Y2Ir3Si5 (space group Ibam), r²SCAN geometry, c < a < b setting; DFT-r2SCAN; average carrier speed at the Fermi level: 3.85 ×10⁵ m/s
breaking of the Si–O bond by aqueous H3PO4 in a Si(NHSiH3)2(OH)-OSiH3 cluster representing silicon oxynitride, associative pathway, 3 additional explicit waters, etchant concentration 1 mol/L; r2SCAN-D4/SMD//B3LYP-D4 (remark: this method missed its lab check); G(INT3, adduct) − G(separated reactants) at 25 °C: 16.6 kJ/mol; G(TS4) − G(separated reactants) at 25 °C (TS4 involving 2 H transfers): 19.1 kJ/mol; Gibbs free energy of the fourth intermediate (adduct) relative to the separated reactants at 25 °C: 7.0 kJ/mol; Gibbs energy of the fifth transition state relative to the separated reactants (Si-O breaks and H transfer, 25 °C): 57.2 kJ/mol; G(product complex) − G(separated reactants) at 25 °C: 20.8 kJ/mol
C vacancy in a stack of monoclinic HfO2(001) between Ti3AlC(001) electrodes, in the electrode, 2.0 Å from interface 1, coordinated by 6 Ti, 7.5×10¹³ cm⁻²; LAK (remark: one site in one model; only its sign was checked against measurements); ΔΦ_e, positive for increasing effective work function: 0.02 eV
Ca2TiO4 member of the Ruddlesden-Popper homologous series, stress-free, space group Pbca, the ideal Ruddlesden-Popper cell's axes a ≤ b, single domain at 0 K and fixed strain; DFT-PBEsol (remark: the same calculation in r2SCAN+rVV10 missed its lab check); smallest principal component of the static permittivity tensor: 18.6; intermediate principal static dielectric constant: 78.2; largest principal component of the total (electronic + ionic) static dielectric tensor: 94.3
an extra Mg atom in porous organosilicate glass (SiCOH) with two methyl groups to three Si, Fermi level at mid-gap; DFT-r2SCAN (remark: not checked against measurements; the glass is a bond-switching model); lowest-energy charge state: 2 e
MgO, N atom occupying an O lattice site (NO), charge +2, spin 1/2, about C2v symmetry, nucleus: Mg with 6 O at 2.04 to 2.29 Å, 3.06 Å from the atom with the most spin, mean of 2 alike; r2SCAN on HSE06 geometries (remark: this charge is never the stable one); e²qQ/h for ²⁵Mg: 5.98 MHz; Voronoi spin population of the atom: 0.005 electrons
cobalt interstitial in amorphous Si2N2O, -1 charge state, Fermi level at the middle of the gap, averaged over supercells using the most stable site in each; HSE06 on r2SCAN geometries (remark: not checked against measurements; a learned potential made the glass; the guest binds to a flaw of the glass in some cells; the glass settled further in some cells); E_sol vs. isolated Co atom: -0.94 eV
single gas-phase pair of neutral Cl and Pb atoms, lowest-energy electronic solution found, vs. two non-interacting atoms; scalar-relativistic Hartree-Fock (remark: not checked against measurements); interaction energy ΔE_int at 0.7 Å: 683.7 eV; interaction energy ΔE_int at 0.8 Å: 416.2 eV; interaction energy ΔE_int at 0.9 Å: 261.8 eV
gas-phase formation of Al(C2H5)2Cl and C2H6 from Al(C2H5)3 and HCl by protonolysis; ωB97M-V//ωB97X-D3(BJ); reaction enthalpy ΔH_r (298 K): -183.4 kJ/mol; reaction Gibbs energy Δ_rG at 100 °C and 1 bar: -185.2 kJ/mol; reaction Gibbs energy Δ_rG at 200 °C and 1 bar: -186.0 kJ/mol; reaction Gibbs energy Δ_rG at 300 °C and 1 bar: -186.5 kJ/mol; reaction Gibbs energy Δ_rG at 400 °C and 1 bar: -187.0 kJ/mol
reaction SiHBrI2(g) + e⁻ → SiHBrI⁺(g) + I⁻(g) + e⁻; B2GP-PLYP-D3(BJ)//ωB97X-D3(BJ) (remark: not checked against measurements); E_th (thermochemical, 0 K): 7.53 eV
amorphous In-Zn-O with In:Zn = 1:1, O atom (bonded to 4 In; 2.72 Å from the defect) at an O vacancy (charge +2; the missing O was bonded to 4 In; nearest metals In at 2.3 Å, In at 2.3 Å, In at 2.3 Å, In at 2.5 Å and In at 3.3 Å); HSE06 on r2SCAN geometries (remark: such values missed their lab check; a learned potential made the glass; the structure isn't a minimum in HSE06; includes a lasting rearrangement of the glass); ¹⁷O quadrupole coupling constant (C_Q): 3.34 MHz
aqueous acid attack by H3O⁺ on cluster-modeled InN (In(OH)2(H2O)-NH2) with hydrolytic In-N bond rupture, explicit solvation by 3 extra waters, 1 molar etchant, hydrolytic mechanism; ωB97M-V/C-PCM//B3LYP-D4 (remark: this method missed its lab check; the change with temperature is unreliable; the metal has fewer neighbors than in many solids, so may react far more easily than its film; the metal may hold too few waters; ωB97M-V's barriers on metals are below measured ones); log10(k_Eyring/s⁻¹) per bond at 80 °C with 1 mol/L etchant: 6.0; log10(k_Eyring/s⁻¹) per bond at 160 °C with 1 mol/L etchant: 7.4
step in which adsorbed Al(C2H5)2 and adsorbed CoCl2 react to give adsorbed Al(C2H5)2Cl and adsorbed CoCl on Al/Co-terminated CoAl(110); harmonic transition-state theory on rev-vdW-DF2 (remark: this method missed its lab check on barriers; the program warned about an electronic state; the saddle has no imaginary mode on a rigid slab; close to its periodic image, so may depend on the cell's size; the saddle is only one stage's, and another may be higher; the barrier may be too low, as DFT didn't follow the whole path; DFT didn't follow the whole path); log₁₀(k_−1/s⁻¹), reverse step, per site with θ = 1 for each reacting adsorbate, T = 300 °C: 5.6
NH2 adlayer on the N-terminated ε-TaN(10-11) surface, supercell area of 1.12 nm²; rev-vdW-DF2 (remark: not checked against measurements; the surface itself rearranges); mean formation energy per adsorbate at 11.6 per nm², against NH3(g) and H2(g): -0.80 eV
free-standing α-Al2O3(11-20) slab (corundum, R-3c) with 6 cation layers, reference cell for hkl: 4.8 × 4.8 × 13.0 Å, adsorbate loading per face: 2 H2O per 36 Å²; one-shot HSE06 on r2SCAN+rVV10 orbitals and geometries (remark: this method missed its lab check; sensitive to the arrangement of H; the k-mesh can miss a band edge); bulk-referenced ionization potential (average of the two surfaces): 7.30 eV
5-layer stack of InSe in AbbA CaaC AbbA CaaC AbbA stacking, site letters run upward through the stack, cations lowercase and anions uppercase; r2SCAN+rVV10; a (fixed at the monolayer value): 4.005 Å